First-principles data

crystal	case	functional	remark	result
monoclinic (P21/c) Hf0.5Zr0.5O2 with Ba on 3.12% of the cation sites and compensating vacancies on 1.56% of the O sites	clamped to the polar phase's (001) plane at 0% biaxial strain, in its own lowest orientation, one quasi-random Zr16Hf15BaO63 cell	PBEsol	not checked against measurements	total energy difference with respect to the Pca2_1 ferroelectric film -34.3 meV per formula unit
amorphous In-Zn-O with In:Zn = 1:3	Zn atom (bonded to 4 O at 1.98 to 2.04 Å), quenched structure 6, no defects	r2SCAN with semicore states	such values missed their lab check; a learned potential made the glass	QCC C_Q for Zn-67 19.0 MHz
reaction Ni(acac)* → Ni* + acac* on Si-terminated NiSi2(111)	acac: acetylacetonate	r2SCAN+rVV10//rev-vdW-DF2	the same calculation in rev-vdW-DF2 missed its lab check	activation barrier relative to the adsorbed reactant 0.28 eV
low-density non-crystalline InGaZnO₄ (mass density 5.24 g/cm³)	In atom (bonded to 5 O; 3.14 Å from the defect) at an O vacancy with one H 2.1 Å away (charge -1; as H on metal; the missing O was bonded to 2 Ga and 1 Zn; the metals nearest to the vacant site are Ga at 1.4 Å, Ga at 1.4 Å, Zn at 1.9 Å, Ga at 3.8 Å and In at 3.8 Å)	r²SCAN	such values missed their lab check, which had only other elements; a learned potential made the glass; metals trap two of the electrons, and in HSE06 such forms are almost never as stable as charge +1	C_Q (e²qQ/h) of ¹¹⁵In 169 MHz; EFG tensor asymmetry 0.88